formula & space group & functional & result \\
\hline
trigonal Ba3 Ge2 In3 O14 Ta1 & P3 & r²SCAN & hole self-trapping energy 0.92 eV; depth of the self-trapped hole's level 2.29 eV \\
monoclinic As2 Mg3 O8 & P2$_{1}$/c & r²SCAN & hole self-trapping energy 1.04 eV; depth of the self-trapped hole's level 2.64 eV; depth of the level of a hole self-trapped on O 2.64 eV \\
magnesite (MgCO3) & R-3c & r²SCAN & hole self-trapping energy 0.87 eV; depth of the self-trapped hole's level 2.18 eV \\
rhombohedral B24 Br4 Cs9 K3 O40 & R3m & r²SCAN & hole self-trapping energy 0.60 eV; depth of the self-trapped hole's level 2.70 eV \\
monoclinic Cu1 Li1 Mg1 S4 Si1 & P2$_{1}$ & r²SCAN & hole self-trapping energy 0.04 eV; depth of the self-trapped hole's level 0.21 eV \\
monoclinic Ca5 O10 Si2 & P2$_{1}$/c & r²SCAN & hole self-trapping energy 1.53 eV; depth of the self-trapped hole's level 2.97 eV; depth of the level of a hole self-trapped on O 2.97 eV \\
Na12V4O15(O2) & Pm & r²SCAN & hole self-trapping energy 1.34 eV; depth of the self-trapped hole's level 2.72 eV \\
BeSnF4 & Pnma & r2SCAN+rVV10 & hole self-trapping energy 1.53 eV; depth of the self-trapped hole's level 3.44 eV \\
monoclinic K$_{15}$BaO(CN$_{2}$)$_{7}$(OH) & Cm & r2SCAN+rVV10 & hole self-trapping energy 0.74 eV; depth of the self-trapped hole's level 1.52 eV \\
K2(SH)(SeH) & Pm & r²SCAN & hole self-trapping energy 0.61 eV; depth of the self-trapped hole's level 2.19 eV \\
KNa10Al11O22 & Cm & r²SCAN & hole self-trapping energy 0.87 eV; depth of the self-trapped hole's level 1.93 eV \\
alpha-MgH$_{2}$ & P4$_{2}$/mnm & r²SCAN & hole self-trapping energy 0.53 eV; depth of the self-trapped hole's level 3.60 eV \\